Computed values

## cubic indium phosphide [F4̄3m], substitutional tin impurity at the indium site, q = +1, without phonon-carrier scattering
HSE06 (partly with r²SCAN force constants) + T-matrix and Boltzmann transport results
remark: the same calculation in r2SCAN missed its lab check on dopants that give free carriers; the defect's scattering is probably a little low
critical defect concentration for a 10% drop in κ_L at 300 K: 5.3e+19 cm^-3
critical defect concentration for a 50% drop in κ_L at 300 K: 8.3e+20 cm^-3

## amorphous InGaZnO4 (cooled at 3 K/ps), O atom (of a hydroxyl; neighbours Zn at 1.88 Å (which has 4 O), In at 2.20 Å (6 O); H at 0.997 Å; 1.0 Å from the defect) at an O vacancy holding two H (charge +2; as one H on metal and a hydroxyl; the missing O was bonded to 1 In, 1 Ga and 2 Zn; nearest metals Ga at 1.9 Å, Zn at 2.1 Å, Zn at 2.5 Å, In at 2.6 Å and Ga at 3.5 Å)
LAK ΔSCF on r²SCAN geometries results
remark: a learned potential made the glass; includes a lasting rearrangement of the glass; without the cell's charged background, about 0.2 eV higher per unit of positive charge
O 1s chemical shift in binding energy, referenced to the average of all O sites in the defect-free film: 0.73 eV

## WCl₅ on clean Si(100)-p(2×2) with buckled dimers, coverage 0.85 per nm², reacted: split into WCl3 (on Si) and 2 × Cl (on Si), 2 W-Cl bonds opened
r²SCAN+rVV10 results
remark: this method missed its lab check; other products may be lower
E_ads for reactive adsorption from the gas phase (negative if exothermic): -4.62 eV

## amorphous In-Ga-Zn oxide (In:Ga:Zn = 2:1:1), metal with a share of the trapped electrons at an O vacancy (charge 0)
HSE06 ΔSCF on r²SCAN geometries results
remark: not checked against measurements; a learned potential made the glass; some sites may ionize in a larger cell
Zn 2p core-level shift (CLS) from the mean Zn 2p BE of the defect-free film, maximum across the 5 sites that are Zn: 0.48 eV
site-to-site variation (1σ) in the Zn 2p core-level shift across the 5 sites where the atom in question is Zn: 0.29 eV

## the reaction AlH(Me-amd)* → AlH* + Me-amd* on Cu(111), Me-amd: N,N'-dimethylacetamidinate
rev-vdW-DF2 results
remark: this method puts whole depositions too far uphill
surface reaction energy ΔE, each adsorbate in its own cell: 1.15 eV

## gallium antimonide [F4̄3m], substitutional Y solute on the Ga site at a coherent (111) twin boundary, rotational twin, charge state 0
r²SCAN results
net atomic charge of Y from Bader analysis, site nearest the fault plane: 1.71 e
d_NN(Y), site closest to fault plane: 2.925 Å
QTAIM charge of Y at a site remote from the fault: 1.71 e
d_NN(Y) far from the fault: 2.929 Å
defect relaxation volume away from the fault, in the bulk-like region: 26.3 Å^3

## gas-phase TiClBr₃ fragmenting into TiClBr₂ and atomic bromine
ωB97M-V//ωB97X-D3(BJ) results
remark: not checked against measurements; unsure, as CCSD(T) disagrees
bond strength (BDE, 0 K): 2.84 eV

## interstitial Se atom inside a free-standing 2H-WSe₂ monolayer at −2% biaxial strain
HSE06 results
remark: the same atoms are lower as another defect; the spin is unsure; such sites, shapes and spins missed their lab check
M_tot (spin only, q = -1): 1 Bohr magnetons